Simulation summary

When RhPtPb<sub>4</sub> [Cmme, no. 67] (+2% uniaxial strain along [100]) is calculated with PBE, the longest distance from Pt to its first shell of neighbours is 3.045 Å and the mean transverse strain is -0.677 %.

When CoPt<sub>3</sub>Ge<sub>4</sub> [Pm, no. 6] (+1.6% biaxial strain in the (010) plane) is calculated with PBE, the longest distance from Pt to its first shell of neighbours is 3.035 Å and the strain normal to the (010) plane is -2.006 %.

When CoPtNi [Imm2] (+1% biaxial strain in the (001) plane) is calculated with PBE, the longest distance from Pt to its first shell of neighbours is 2.679 Å and the strain normal to the (001) plane is -0.804 %.

We ran PBEsol on PtPdTe4 [P2/m] (-1% biaxial strain in the (001) plane) and found that its longest distance from Pt to its first shell of neighbours is 2.689 Å and its strain normal to the (001) plane is 0.771 %.

When Pt3IrSi4 [Cm] (-1% uniaxial strain along [001]) is calculated with r2SCAN, the longest distance from Pt to its first shell of neighbours is 2.941 Å and the mean transverse strain is 0.323 %.

We ran r2SCAN on Pt4GeSi3 [Cmc21] (+1% biaxial strain in the (001) plane) and found that its longest distance from Pt to its first shell of neighbours is 3.072 Å and its strain normal to the (001) plane is -0.936 %.

When PtNiSi2 [P21] (+1% biaxial strain in the (001) plane) is calculated with PBEsol, the longest distance from Pt to its first shell of neighbours is 2.867 Å and the strain normal to the (001) plane is -1.339 %.

When Ir<sub>2</sub>PtNiSi<sub>4</sub> [Pm, no. 6] (+2.4% biaxial strain in the (100) plane) is calculated with PBEsol, the longest distance from Pt to its first shell of neighbours is 3.076 Å and the strain normal to the (100) plane is -1.381 %.

We ran PBE on Pt2Pd4GeSi2 [Amm2] (-0.8% uniaxial strain along [001]) and found that its longest distance from Pt to its first shell of neighbours is 3.238 Å and its mean transverse strain is 0.307 %.

When RuCoIrPtSi8 [Pmm2] (+1.2% biaxial strain in the (001) plane) is calculated with PBEsol, the longest distance from Pt to its first shell of neighbours is 2.551 Å.

We ran PBEsol on IrPtNi<sub>6</sub>Si<sub>8</sub> [Pm, no. 6] (+2.4% biaxial strain in the (001) plane) and found that its longest distance from Pt to its first shell of neighbours is 2.765 Å and its strain normal to the (001) plane is -2.515 %.

We ran LDA on Mn<sub>2</sub>PtNi [Pmmm, no. 47] (+1% biaxial strain in the (001) plane) (remark: doubtful) and found that its longest distance from Pt to its first shell of neighbours is 2.651 Å and its strain normal to the (001) plane is -0.559 %.

When PtNiGeSi [Pm, no. 6] (+1.5% biaxial strain in the (001) plane) is calculated with PBE, the longest distance from Pt to its first shell of neighbours is 3.004 Å and the strain normal to the (001) plane is -1.555 %.

When Fe<sub>4</sub>PtNi<sub>3</sub> [C2/m, no. 12] (+1% biaxial strain in the (001) plane) is calculated with PBEsol, the longest distance from Pt to its first shell of neighbours is 2.566 Å and the strain normal to the (001) plane is -0.587 %.

We ran PBEsol on Fe<sub>9</sub>PtPd<sub>2</sub> [Cmmm, no. 65] and found that its longest distance from Pt to its first shell of neighbours is 2.603 Å.

When Fe2Co3Pt [Cmmm] (-0.8% biaxial strain in the (100) plane) is calculated with PBEsol, the longest distance from Pt to its first shell of neighbours is 2.851 Å and the strain normal to the (100) plane is 0.537 %.

We ran r2SCAN on W<sub>3</sub>Ta<sub>3</sub>PtAg [Pmmm, no. 47] (-0.75% biaxial strain in the (001) plane) and found that its longest distance from Pt to its first shell of neighbours is 3.407 Å and its strain normal to the (001) plane is 0.791 %.

When Cs<sub>2</sub>Pt<sub>3</sub>S<sub>2</sub>Se<sub>2</sub> [Fmm2, no. 42] (-1% biaxial strain in the (001) plane) is calculated with PBEsol, the longest distance from Pt to its first shell of neighbours is 2.465 Å and the strain normal to the (001) plane is 1.244 %.

We ran PBE+D3(BJ) on HfPtSe4 [P2/m] (-2.4% biaxial strain in the (100) plane) and found that its longest distance from Pt to its first shell of neighbours is 2.585 Å and its strain normal to the (100) plane is 2.161 %.

We ran PBEsol on MnFePtNi [Pmmm] (-1.5% biaxial strain in the (010) plane) (remark: not the ground state) and found that its longest distance from Pt to its first shell of neighbours is 2.583 Å and its strain normal to the (010) plane is 1.690 %.

When Pt3Ge2 [Cmcm] (+1.2% uniaxial strain along [010]) is calculated with PBEsol, the longest distance from Pt to its first shell of neighbours is 2.942 Å and the mean transverse strain is -0.467 %.

We ran PBEsol on PtNi<sub>3</sub>GeSi<sub>3</sub> [Pm, no. 6] (+0.5% biaxial strain in the (001) plane) and found that its longest distance from Pt to its first shell of neighbours is 2.820 Å and its strain normal to the (001) plane is -0.538 %.

When Ru<sub>5</sub>Pt<sub>3</sub> [Pmm2, no. 25] (-1% uniaxial strain along [100]) is calculated with PBE, the longest distance from Pt to its first shell of neighbours is 2.880 Å and the mean transverse strain is 0.283 %.

We ran PBEsol on Ru<sub>7</sub>Pt<sub>3</sub> [Amm2, no. 38] (+1.2% uniaxial strain along [001]) and found that its longest distance from Pt to its first shell of neighbours is 2.821 Å and its mean transverse strain is -0.310 %.

When Pt2SiGe [Pmc21] is calculated with PBE, the longest distance from Pt to its first shell of neighbours is 2.991 Å.

When Pt2Pd2GeSi3 [Pm] (-1.2% uniaxial strain along [100]) is calculated with r2SCAN, the longest distance from Pt to its first shell of neighbours is 3.012 Å and the mean transverse strain is 0.407 %.

When Fe<sub>2</sub>Co<sub>2</sub>PtNi [Amm2, no. 38] (-2% biaxial strain in the (001) plane) is calculated with PBE, the longest distance from Pt to its first shell of neighbours is 3.173 Å and the strain normal to the (001) plane is 3.570 %.

We ran PBEsol on CoPt<sub>2</sub>Ni [Cmmm, no. 65] and found that its longest distance from Pt to its first shell of neighbours is 2.673 Å.

We ran PBE on Ti<sub>4</sub>Pt<sub>3</sub>NiSi<sub>8</sub> [Pm, no. 6] (+1% uniaxial strain along [001]) and found that its longest distance from Pt to its first shell of neighbours is 2.915 Å and its mean transverse strain is -0.342 %.

When IrPt<sub>4</sub>Al<sub>7</sub> [P2/m, no. 10] (at 4 GPa) is calculated with PBE, the longest distance from Pt to its first shell of neighbours is 2.986 Å and the change in volume is -2.858 %.

We ran rev-vdW-DF2 on Sn<sub>3</sub>PtSe<sub>8</sub> [C2/m, no. 12] (-0.5% biaxial strain in the (001) plane) and found that its longest distance from Pt to its first shell of neighbours is 2.540 Å and its strain normal to the (001) plane is 0.247 %.

We ran PBE+D3(BJ) on Ta<sub>2</sub>Pt<sub>2</sub>SSe<sub>7</sub> [Pm, no. 6] (+1.5% biaxial strain in the (001) plane) and found that its longest distance from Pt to its first shell of neighbours is 3.080 Å and its strain normal to the (001) plane is -1.483 %.